{"compound": "barium platinate", "space_group": "P6_3cm", "system": "temperature: 300", "method": "Boltzmann equation in r²SCAN", "lowest directional κL at room temperature (r2SCAN) [W/(m K)]": 1.88, "ratio of the largest to the smallest principal lattice thermal conductivity at room temperature calculated with r2SCAN": 12.0, "mean relative phonon linewidth at room temperature (r2SCAN) [%]": 1.3, "fraction of the phonon thermal conductivity carried by interband tunneling at room temperature (r2SCAN BTE) [%]": 3.55}